Simulation summary

formula  symmetry  theory  result
rhombohedral InRhS3  #160  the study of doping limits (r²SCAN+rVV10, against HSE06's band edges)  p-type doping limit above the valence-band top -0.08 eV; n-type doping limit below the conduction-band bottom 0.45 eV
monoclinic Y5Bi2InS12  #15  the study of doping limits (r²SCAN, against HSE06's band edges)  p-type doping limit above the valence-band top 0.23 eV; n-type doping limit below the conduction-band bottom 0.27 eV; higher doping limit 0.27 eV
alpha-zinc diphosphide  -  the study of doping limits (r²SCAN+rVV10, against HSE06's band edges)  p-type doping limit above the valence-band top -0.32 eV; n-type doping limit below the conduction-band bottom -0.37 eV; higher doping limit -0.32 eV
Li3CuO2  Ibam  the study of doping limits (r²SCAN, against HSE06's band edges)  p-type doping limit above the valence-band top -1.81 eV; n-type doping limit below the conduction-band bottom 2.39 eV
orthorhombic GeSi9  #20  the study of doping limits (r²SCAN+rVV10, against HSE06's band edges)  p-type doping limit above the valence-band top -0.49 eV; n-type doping limit below the conduction-band bottom -0.92 eV
cubic Tb7BiO12  #205  the study of doping limits (r²SCAN, against HSE06's band edges)  p-type doping limit above the valence-band top 0.60 eV; n-type doping limit below the conduction-band bottom 1.85 eV
tetragonal BaWS4  #142  the study of doping limits (r²SCAN+rVV10, against HSE06's band edges)  p-type doping limit above the valence-band top 0.88 eV; n-type doping limit below the conduction-band bottom -0.18 eV; lower doping limit -0.18 eV
Pb(CO3)2  R-3  the study of doping limits (r²SCAN+rVV10, against HSE06's band edges)  p-type doping limit above the valence-band top 1.18 eV
trigonal NaLiNb2Te4  #164  the study of doping limits (r²SCAN+rVV10, against HSE06's band edges)  p-type doping limit above the valence-band top -1.69 eV; n-type doping limit below the conduction-band bottom 1.12 eV
hexagonal RbNbS2  #194  the study of doping limits (r²SCAN, against HSE06's band edges)  p-type doping limit above the valence-band top -2.15 eV; n-type doping limit below the conduction-band bottom 1.95 eV
monoclinic Hg3SeS2  #9  the study of doping limits (r²SCAN+rVV10, against HSE06's band edges)  p-type doping limit above the valence-band top 0.06 eV
monoclinic germania  -  the study of doping limits (r²SCAN, against HSE06's band edges)  p-type doping limit above the valence-band top 1.04 eV
monoclinic LiMg3Ga3Te8  #7  the study of doping limits (r²SCAN, against HSE06's band edges)  p-type doping limit above the valence-band top 0.78 eV; n-type doping limit below the conduction-band bottom 0.90 eV; lower doping limit 0.78 eV
orthorhombic La2HfTe5  #62  the study of doping limits (r²SCAN+rVV10, against HSE06's band edges)  p-type doping limit above the valence-band top -0.31 eV; n-type doping limit below the conduction-band bottom -0.29 eV
GaGeSe  R-3m  the study of doping limits (r²SCAN+rVV10, against HSE06's band edges)  p-type doping limit above the valence-band top -0.75 eV; n-type doping limit below the conduction-band bottom -0.23 eV
half-Heusler NbIrGe  -  the study of doping limits (r²SCAN, against HSE06's band edges)  p-type doping limit above the valence-band top -0.15 eV; n-type doping limit below the conduction-band bottom -0.61 eV
rhombohedral LaZnSbO  #166  the study of doping limits (r²SCAN, against HSE06's band edges)  p-type doping limit above the valence-band top -1.00 eV
tetragonal In7AlAs8  #111  the study of doping limits (r²SCAN+rVV10, against HSE06's band edges)  p-type doping limit above the valence-band top -0.46 eV; n-type doping limit below the conduction-band bottom -1.01 eV
rhombohedral W6MoSi14N28  #146  the study of doping limits (r²SCAN+rVV10, against HSE06's band edges)  p-type doping limit above the valence-band top -2.09 eV; n-type doping limit below the conduction-band bottom -0.41 eV; higher doping limit -0.41 eV
LiZrPtIn  F-43m  the study of doping limits (r²SCAN, against HSE06's band edges)  p-type doping limit above the valence-band top -0.34 eV; n-type doping limit below the conduction-band bottom 0.38 eV
HfNI  R-3m  the study of doping limits (r²SCAN+rVV10, against HSE06's band edges)  p-type doping limit above the valence-band top -0.28 eV; n-type doping limit below the conduction-band bottom -0.57 eV; higher doping limit -0.28 eV
cubic Na3SeF  #221  the study of doping limits (r²SCAN, against HSE06's band edges)  p-type doping limit above the valence-band top -0.10 eV; n-type doping limit below the conduction-band bottom 0.12 eV
In15AlN16  I-43m  the study of doping limits (r²SCAN+rVV10, against HSE06's band edges)  p-type doping limit above the valence-band top 0.27 eV; n-type doping limit below the conduction-band bottom -2.99 eV
hexagonal Cu3Sc2AlO6  #193  the study of doping limits (r²SCAN, against HSE06's band edges)  p-type doping limit above the valence-band top -0.87 eV; n-type doping limit below the conduction-band bottom 2.19 eV
monoclinic K3Na3Be4Zn2P6  #12  the study of doping limits (r²SCAN, against HSE06's band edges)  p-type doping limit above the valence-band top -0.33 eV; n-type doping limit below the conduction-band bottom -0.14 eV; higher doping limit -0.14 eV
orthorhombic silicon diphosphide  #62  the study of doping limits (r²SCAN+rVV10, against HSE06's band edges)  p-type doping limit above the valence-band top 0.28 eV; n-type doping limit below the conduction-band bottom -0.65 eV; higher doping limit 0.28 eV
ilmenite NaBiO3  R-3  the study of doping limits (r²SCAN+rVV10, against HSE06's band edges)  p-type doping limit above the valence-band top 1.98 eV; n-type doping limit below the conduction-band bottom -1.47 eV
orthorhombic CsYCdSe3  #63  the study of doping limits (r²SCAN+rVV10, against HSE06's band edges)  p-type doping limit above the valence-band top 0.05 eV; n-type doping limit below the conduction-band bottom 0.76 eV
CdSb2O6  P321  the study of doping limits (r²SCAN, against HSE06's band edges)  p-type doping limit above the valence-band top 1.74 eV; n-type doping limit below the conduction-band bottom -1.47 eV
tetragonal Sr3Zn4As2O4  #139  the study of doping limits (r²SCAN, against HSE06's band edges)  p-type doping limit above the valence-band top 0.30 eV; n-type doping limit below the conduction-band bottom 0.03 eV
Bi2S3  R-3m  the study of doping limits (r²SCAN+rVV10, against HSE06's band edges)  p-type doping limit above the valence-band top 0.44 eV; n-type doping limit below the conduction-band bottom -0.15 eV
tetragonal Cs2Ca2BiSb  #99  the study of doping limits (r²SCAN+rVV10, against HSE06's band edges)  p-type doping limit above the valence-band top 0.03 eV; n-type doping limit below the conduction-band bottom -0.69 eV